Q: What does r2SCAN molecular dynamics give for the recoil ejection of AlCl3 from the surface of rearranged form of amorphous Al2O3 with OH, then modified (added HCl: 5.4 per nm²) (kick along the outward normal to the group AlCl3 as a whole, which has 1 Al-O bond to the surface and whose Al lies 1.57 Å below the highest atom, 1.11 nm² cell at 0 K) (remark: not checked against measurements; a learned potential made the glass)?
A: The estimated outward translational kinetic energy of emitted AlCl3 far from the surface, given a recoil of 5.869 eV is 0.06 eV, the estimated outward translational kinetic energy of emitted AlCl3 far from the surface, given a recoil of 6.192 eV is 0.34 eV and the estimated outward translational kinetic energy of emitted AlCl3 far from the surface, given a recoil of 6.533 eV is 0.71 eV.